formula & space group & system & theory & remark & result & measured \\
\hline
Ir₂Rh₇ & P-31m & (11-20) surface plane, t_film = 9.3 Å & GGA-PBEsol & - & average DOS within approximately ±0.2 eV of the Fermi level 1.319 states/eV per atom & - \\
CdHg₂SeTe₂ & Imm2 & (100) surface plane, t_film = 6.8 Å & LDA & doubtful: it includes the strain energy of another functional's geometry & surface energy per unit area 0.32 J m-2 & - \\
VPt₃ & P6₃/mmc & - & HISS & doubtful: the run may have ended in a false, metastable or unconverged electronic or spin state & average DOS within approximately ±0.4 eV of the Fermi level 0.641 states/eV per atom; spin polarization around the Fermi energy 58.80 %; largest local spin magnetic moment μ_spin 2.077 μ_B & VPt3 (phase not stated): ordered moment = 1 μB (for V, 1.7 K, atomically ordered) \\
In3GaN4 & I-42m & neutral H interstitial, 32-atom cell, from the pure elements & HSE & doubtful: it includes the strain energy of another functional's geometry & defect formation energy 1.22 eV & - \\
TaSnSSe₃ & - & 2D slab & vdW-DF3-opt1 & - & average DOS within approximately ±0.4 eV of the Fermi level 0.336 states/eV per atom & - \\
ordered Ga₀.₂Al₀.₈P₀.₄As₀.₆ & R3m & - & rMGGAC & - & directional harmonic mean hole mass ⟨1/mh*⟩⁻¹ 0.331 mₑ & - \\
Cs₂LiCrBr₆ & P-3m1 & (10-10) surface plane, t_film = 12.9 Å & vdW-DF2 & doubtful: it includes the strain energy of another functional's geometry & surface energy per unit area 0.19 J m-2 & - \\
MgCd₂S₂Se & Imm2 & (100) surface plane, t_film = 8.3 Å & MACE-MPA-0 (machine-learned potential) & - & surface energy per unit area 0.36 J m-2 & - \\
Ti4Pd4Au3 & I4/mmm & (101) surface, 9.9 Å film & EAM (force field) & - & surface energy per unit area 1.47 J m-2 & - \\
palmierite-type Ba3Nb2O8 & R-3m & Zr substituting for Ba (4-fold site), 1 in 6 & vdW-DF & doubtful: the moment doesn't fit the electron count, so bands are partly filled on this k-mesh & M_tot per cell 0.884 μ_B; largest local spin magnetic moment μ_spin 0.387 μ_B & - \\
Al₆C₃N₂ & R-3m & Ir_Al defect (next to 1 N), sublattice concentration 1/24 & GGA-PBEsol & doubtful & ΔE_sub 3.85 eV & - \\
Pt₂Ag₃ & I4/mmm & (101) surface plane, t_film = 11.0 Å & mBEEF & - & average DOS within approximately ±0.2 eV of the Fermi level 0.477 states/eV per atom & - \\